DFT results

According to PET-OMAD-S (machine-learned potential), CaZn2In (No. 123) has a bulk modulus of 46 GPa.

At the PET-OMAD-S (machine-learned potential) level, CrB-type niobium monoboride (+1.5% [001]/[010] shear strain) shows an energy relative to the unstrained cell of 1.255 meV/atom and a shear stress of 2.353 GPa.

At the PBEsol+DMFT level, MoPAs (No. 36) ((001)-plane biaxial strain: -2.25%) shows a largest lasting moment of a d shell in the paramagnet of 0.000 μB, a largest instantaneous moment of a d shell of 1.702 μB and a mass enhancement of the quasiparticles of 1.084.

According to DFT-HSE06, Sn2STe3 (No. 164) (with the lattice vectors of Mo2STe3) has a calculated band gap of 0.0 eV.